RPBE run on phosphorus interfacial diffusion at the coincidence-lattice interface of Rh(111) against O-terminated SiO2 α-quartz (0001), surface cell ratio 13:4, misorientation 13.9°, ε1 = -1.5% and ε2 = -1.5% in SiO2 (remark: the same calculation in r2SCAN missed its lab check; an idealized interface; metastable, as the host can rebuild around the defect) finished: solute segregation energy from the preferred site in bulk rhodium (negative for binding) = -1.60 eV
GGA-PBEsol run on wurtzite AlN co-doped with Mg (16.7% of cation sites) and Ti (16.7% of cation sites), (0001) layer under equibiaxial strain of 0%, one Al32Mg8Ti8N48 special quasi-random cell, domain-wall-free polarity inversion through the h-BN-like layered structure (remark: not checked against measurements) finished: ΔEsw (switching barrier) = 220.0 meV per formula unit, relative energy of the reversed state (initial state = 0, dopants not redistributed) = -1.4 meV per formula unit, spontaneous polarization Ps (half the switched charge along c) = 123.2 μC cm⁻²
ωB97M-V/C-PCM//B3LYP-D4 run on aqueous cleavage of the Si-C bond of SiF3-CH2SiH3 (a cluster model of SiC or SiCO) by water (helped by ethylenediamine), 3 additional explicit water molecules, 1 M etchant, associative pathway, not the lowest path found (remark: this method missed its lab check) finished: effective activation Gibbs energy at 25 °C (maximum rise above the lowest preceding minimum, reactants included) = 140.6 kJ mol⁻¹
r2SCAN+rVV10 run on (0001) face of beta-Si3N4 carrying 6.0 NH2 sites and 6.0 NH sites per nm², band of the rock of NH2 bonded to Hf (one mode per cell) at the reacting site after the step N-HfCl(NH2)2* + NH3 → N-Hf(NH2)3* + HCl (earlier: HfCl4 binds at N-H and loses Cl as HCl, then NH3 replaces the grafted group's Cl with NH2, releasing HCl (twice)), A_cell = 1.5 nm² (remark: the product may have lower forms; less sure, as it couples to atoms that were held) finished: fraction of the band's vibrational character from the assigned motion = 59 %
rev-vdW-DF2//r2SCAN+rVV10 run on initially bare NiSi(010), in the setting Pnma, whose b is the shortest axis, after adsorbing 0.9 O per nm², reaction 1/2 O2(g) → O(surface), 1.13 nm² cell (remark: not checked against measurements; a rebuilt layer, which a real surface needn't reach; the starting surface has a lower form) finished: ΔEr averaged over coverage from 0 to this value = -3.53 eV
PBEsol + non-self-consistent spin-orbit coupling on rescaled r2SCAN geometries run on trigonal Pt2Al3 (space group P-3m1, no. 164), isolated [0001] nanowire with a diameter of 1.25 nm, made, 40-atom Al24Pt16 repeat unit, axial transport at 300 K (remark: not checked against measurements) finished: ballistic conductance for a Fermi level shift of -0.2 eV = 6.94 G₀, ballistic conductance for a Fermi level shift of -0.1 eV = 6.93 G₀, ballistic conductance for a Fermi level shift of +0.1 eV = 6.50 G₀, ballistic conductance for a Fermi level shift of +0.2 eV = 6.49 G₀
ωB97M-V/SMD//B3LYP-D4 run on HCl-induced splitting of In(OH)F(H2O)-NHIn(OH)2(H2O) (InN model cluster) at its In–N bond under aqueous conditions, 3 additional explicit water molecules, 1 M preassociated etchant, incoming ligand binds to the metal first (remark: this method missed its lab check; the vibrations don't confirm a saddle; includes the metal's uptake of water; the metal may hold too few waters; forms with a further bridge, which can be much lower, were left out) finished: electronic energy of the first transition state (In-Cl bond formation) relative to the separated reactants = -149.2 kJ mol⁻¹
HSE run on MgO (space group Fm-3m), Hf on Mg's site, charge 0, spin 1, about C2h symmetry, nucleus: O with 6 Mg at 2.10 to 2.11 Å, 3.64 Å from the atom with the most spin, mean of 4 alike finished: principal component of A(¹⁷O) with the smallest absolute value = -6.64 MHz, ¹⁷O principal hyperfine coupling constant (middle by magnitude) = -6.66 MHz, ¹⁷O principal hyperfine coupling constant (largest in magnitude) = -7.84 MHz, A_iso^core(¹⁷O) = 0.02 MHz
PBEsol on HSE06 geometries run on ordered Hf0.5Zr0.5O2 (space group Pc, no. 7), nitrogen–vacancy complex (N_O–V_O), polar orthorhombic phase, Hf and Zr in alternate (001) planes, charge 0, spin 1/2, on the O site with 1 Hf and 2 Zr at a mean 2.11 Å and the O site with 2 Hf and 2 Zr at a mean 2.19 Å, about C1 symmetry, nucleus: Hf with 6 O at 2.06 to 2.27 Å and 1 N at 2.15 Å, 6.39 Å from the atom with the most spin (remark: the isotropic part lacks core polarization) finished: isotropic hyperfine coupling constant of ¹⁷⁷Hf = 27.5 MHz, dipolar ¹⁷⁷Hf hyperfine coupling constant T (A∥ = a_iso + 2T) = 0.93 MHz
transition-state theory on r2SCAN+rVV10 run on Si28B6P4O75 model of BPSG with three B and two P for every 14 Si, reaction Si-O + H2S → Si-SH + H-O of one molecule with one Si-O bond, one 1.66 Å bond chosen for a low-energy saddle point, first coordination shell 4 O around the attacked Si and 1 P + 1 Si around the leaving O, whose bond angle is 123° (remark: not checked against measurements; the glass is a bond-switching model; other bonds change too; no tunnelling or back reaction) finished: log10 of the attempt frequency in s⁻¹ at 25 °C, including the zero-point energy factor = 11.7, base-10 logarithm of the unimolecular rate constant in s⁻¹ for reaction of the pre-reactive complex at 400 °C = 2.7, log10 of the attempt frequency in s⁻¹ at 400 °C, including the zero-point energy factor = 11.7, base-10 logarithm of the unimolecular rate constant in s⁻¹ for reaction of the pre-reactive complex at 900 °C = 6.5, log10 of the attempt frequency in s⁻¹ at 900 °C, including the zero-point energy factor = 11.7
ωB97M-V/SMD//B3LYP-D4 run on transition state in the aqueous oxidation of the Ge-Si bond of GeH(SiH3)2-SiH3 (a cluster model of SiGe) by H2SO5, 3 further explicit waters, etchant at 1 mol/L, its parts already together, one-step oxidation; at this point: Ge-O forms, Si-O forms, Ge-Si breaks, O-O breaks and H transfer (remark: probably too high, as this functional overestimates saddles with a long O-O bond) finished: Ge-Si WBO (bond to leaving group) = 0.77, central Ge atomic charge (IAO) = -0.08 e, charge of the departing Si atom in the intrinsic atomic orbital basis = 0.55 e, Wiberg bond order of the Ge–O bond being formed = 0.14
RPBE on rescaled r2SCAN geometries run on Ta2AlC (space group P63/mmc), Cl trapped at a vacancy of C, Cl next to 6 Ta and 6 C, including the vacancy's formation, Cl taken from Cl2 gas, removed C referred to the pure element (remark: not checked against measurements; a site further from the vacancy may bind it more) finished: solution energy without ZPE correction = 5.75 eV, solution energy with zero-point vibrational energy (ZPVE) evaluated at the r2SCAN level = 5.79 eV